Computed values

## reaction Ru(cymene)(tmm)* → Ru(cyclo[C(CH(CH3)2)CHCHC(CH2)CHCH])(tmm)* + H* on Ru(0001) precovered with 3.8 NH per nm², 1.59 nm² cell, cymene: p-cymene, tmm: trimethylenemethane
optB88-vdW//rev-vdW-DF2 results
remark: the same calculation in rev-vdW-DF2 missed its lab check on clean surfaces' barriers; any barrier to entering the layer is left out
energy of the transition state relative to the gas-phase reactant: -0.62 eV

## surface reaction N2H4(ads) → 2 NH2(ads) on Rh(211) with NH preadsorbed at a coverage of 9.4 nm⁻², periodic surface cell of 1.07 square nanometres
r²SCAN+rVV10//rev-vdW-DF2 results
remark: the same calculation in rev-vdW-DF2 missed its lab check on clean surfaces' barriers; the barrier may be too high, as the path starts above the reactants' lowest state; the layer rearranges into a higher form than its reference, and a lower one may exist; any barrier to entering the layer is left out; the slab's lower magnetic state isn't used
energy of the transition state relative to the gas-phase reactant: 0.04 eV

## reaction MoH2(EtCp)2* → MoH2(EtCp)* + (EtCp)* on Mo(110) precovered with 1.7 (EtCp) per nm², periodic surface cell of 1.75 square nanometres
rev-vdW-DF2 results
remark: this method missed its lab check on clean surfaces' barriers; only an estimate, as no saddle converged
energy of the transition state relative to the gas-phase reactant: -3.20 eV
energy of the transition state less that on the clean surface, both relative to the gas: 1.21 eV

## dissociation of adsorbed SiHCl3 into adsorbed SiCl3 and H on PF3-precovered Co/Si-terminated CoSi(100) (4.3 PF3/nm²), periodic surface cell of 1.17 square nanometres
RPBE//rev-vdW-DF2 results
energy of the transition state relative to the gas-phase reactant: 1.53 eV

## the reaction Ta(CH3)3Cl2* → Ta(CH3)2Cl2* + CH3* on Al-terminated Al3Ta(110) precovered with 17.9 Ta per nm², 1.4 nm² cell
RPBE//rev-vdW-DF2 results
remark: DFT didn't follow the whole path; further bonds break past the saddle
energy of the transition state relative to the gas-phase reactant: -3.17 eV

## reaction Ru(C6H6)(chd)* → Ru(cyclo[CCHCHCHCHCH])(chd)* + H* on Al-terminated RuAl(100) precovered with 1.2 chd per nm², 1.61 nm² cell, chd: 1,3-cyclohexadiene
r²SCAN+rVV10//rev-vdW-DF2 results
remark: the same calculation in rev-vdW-DF2 missed its lab check on clean surfaces' barriers; the barrier may be too low, as DFT didn't follow the whole path; any barrier to entering the layer is left out
energy of the transition state relative to the gas-phase reactant: 0.09 eV

## reaction Ti(N(CH3)2)2Cl2* → Ti(N(CH3)2)Cl2* + N(CH3)2* on Al-terminated Al3Ti(110) precovered with 7.1 CH3 per nm², periodic surface cell of 1.4 square nanometres
r²SCAN+rVV10//rev-vdW-DF2 results
remark: the same calculation in rev-vdW-DF2 missed its lab check on clean surfaces' barriers; the layer has a lower arrangement that the search missed; the layer rearranges into a higher form than its reference, and a lower one may exist; the search may have missed a lower arrangement of the layer; the layer is metastable; only an estimate, as no saddle converged
energy of the transition state relative to the gas-phase reactant: 2.44 eV

## reaction IrCp(CO)2* → Ir(CO)2* + (Cp)* on Ir(111) precovered with 5.6 CO per nm², periodic surface cell of 1.61 square nanometres
rev-vdW-DF2 results
remark: this method missed its lab check on clean surfaces' barriers
energy of the transition state relative to the gas-phase reactant: -1.98 eV
energy of the transition state less that on the clean surface, both relative to the gas: 1.17 eV

## SiH4* → SiH3* + H* step on Si-terminated NbSi2(10-12) at a N(CH3)2 precoverage of 3.9 nm⁻², periodic surface cell of 1.53 square nanometres
optB88-vdW//rev-vdW-DF2 results
remark: the same calculation in rev-vdW-DF2 missed its lab check on clean surfaces' barriers; the layer rearranges into a higher form than its reference, and a lower one may exist; any barrier to entering the layer is left out
energy of the transition state relative to the gas-phase reactant: -0.14 eV

## the reaction Co(iPr-dad)2* → Co(iPr-dad)* + iPr-dad* on Si-terminated CoSi2(111) precovered with 16.1 Si per nm², 1.49 nm² cell, iPr-dad: 1,4-diisopropyl-1,4-diazabutadiene
RPBE//rev-vdW-DF2 results
remark: the surface itself rearranges; only an estimate, as no saddle converged
energy of the transition state relative to the gas-phase reactant: 2.40 eV

## reaction Al(CH3)2Cl* → Al(CH3)Cl* + CH3* on Al/Sc-terminated Al3Sc(111) precovered with 2.5 (MeCp) per nm², periodic surface cell of 2.03 square nanometres
r²SCAN+rVV10//rev-vdW-DF2 results
remark: the same calculation in rev-vdW-DF2 missed its lab check on clean surfaces' barriers; the surface itself rearranges; the layer rearranges into a higher form than its reference, and a lower one may exist; may include a further rebuilding of the surface; any barrier to entering the layer is left out
energy of the transition state relative to the gas-phase reactant: -0.45 eV

## the reaction Cu(P(CH3)3)(Cp)* → Cu(P(CH3)3)* + (Cp)* on Al-terminated θ-CuAl2(001) precovered with 2.7 CH3CH(CH2)CH3 per nm², 1.83 nm² cell
rev-vdW-DF2 results
remark: this method missed its lab check on clean surfaces' barriers; the saddle has no imaginary mode on a rigid slab; the surface itself rearranges; the layer rearranges into a higher form than its reference, and a lower one may exist; the search may have missed a lower arrangement of the layer
energy of the transition state relative to the gas-phase reactant: -1.67 eV
energy of the transition state less that on the clean surface, both relative to the gas: 0.06 eV

## MoBr4* → MoBr3* + Br* on the Si-terminated tetragonal MoSi2(112) surface with 6.5 CH3/nm² preadsorbed, periodic surface cell of 1.24 square nanometres
r²SCAN+rVV10//rev-vdW-DF2 results
remark: the same calculation in rev-vdW-DF2 missed its lab check on clean surfaces' barriers; the layer has a lower arrangement that the search missed; the surface itself rearranges; the layer rearranges into a higher form than its reference, and a lower one may exist; may include a further rebuilding of the surface
energy of the transition state relative to the gas-phase reactant: 0.82 eV

## decomposition of surface-bound H2O to surface-bound OH and H on Si-terminated IrSi(011) (b < a < c) bearing an Si precoverage of 15.3 per nm², periodic surface cell of 1.57 square nanometres
r²SCAN+rVV10//rev-vdW-DF2 results
remark: the same calculation in rev-vdW-DF2 missed its lab check on clean surfaces' barriers; the layer is metastable
energy of the transition state relative to the gas-phase reactant: -0.46 eV
energy of the transition state less that on the clean surface, both relative to the gas: 0.25 eV

## SiH3CH3* → SiH2CH3* + H* step on Si-terminated Mo3Si(110) at a PF3 precoverage of 3.7 nm⁻², periodic surface cell of 1.35 square nanometres
RPBE//rev-vdW-DF2 results
remark: the saddle has no imaginary mode on a rigid slab; the layer rearranges into a higher form than its reference, and a lower one may exist
energy of the transition state relative to the gas-phase reactant: 0.21 eV
energy of the transition state less that on the clean surface, both relative to the gas: 0.65 eV

## the reaction SiH3Cl* → SiH3* + Cl* on Si-terminated tetragonal WSi2(112) precovered with 9.6 CO per nm², 1.24 nm² cell
RPBE//rev-vdW-DF2 results
remark: the layer has a lower arrangement that the search missed; the surface itself rearranges; counts from the reactant's rearranged layer; the top may be too high, as its layer is in a higher form than the reactant's; the search may have missed a lower arrangement of the layer; may include a further rebuilding of the surface; the layer is metastable
energy of the transition state relative to the gas-phase reactant: 2.59 eV

## Ta(CH3)3Cl2* → Ta(CH3)3Cl* + Cl* step on Si-terminated TaSi2(10-12) at a N(CH3)2 precoverage of 3.9 nm⁻², periodic surface cell of 1.53 square nanometres
RPBE//rev-vdW-DF2 results
energy of the transition state relative to the gas-phase reactant: 2.56 eV

## splitting of adsorbed SiH3Cl into adsorbed SiH2Cl and one hydrogen adatom on Si-terminated NiSi2(111) with silicon predeposited at an areal density of 15.6 atoms/nm², periodic surface cell of 1.15 square nanometres
RPBE//rev-vdW-DF2 results
energy of the transition state relative to the gas-phase reactant: 1.06 eV
energy of the transition state less that on the clean surface, both relative to the gas: 0.30 eV

## the reaction Ti(CH3)Cl3* → TiCl3* + CH3* on Si-terminated C54-TiSi2(111) precovered with 17.6 Ti per nm², 1.36 nm² cell
RPBE//rev-vdW-DF2 results
energy of the transition state relative to the gas-phase reactant: -2.94 eV

## SiH2I2* → SiH2I* + I* reaction on Ni-precovered (22.9 Ni/nm²), Ni-terminated δ-Ni2Si(100) with axes b < a < c, periodic surface cell of 1.05 square nanometres
rev-vdW-DF2 results
remark: this method missed its lab check on clean surfaces' barriers; the saddle is mainly another motion than the bond's breaking; further bonds break past the saddle
energy of the transition state relative to the gas-phase reactant: -1.55 eV

## reaction Hf(CH3)2Cp2* → Hf(CH2)(CH3)Cp2* + H* on Hf/N-terminated HfN(100)
r²SCAN+rVV10//rev-vdW-DF2 results
remark: the same calculation in rev-vdW-DF2 missed its lab check; the barrier may be too low, as DFT didn't follow the whole path
energy of the transition state relative to the gas-phase reactant: -0.28 eV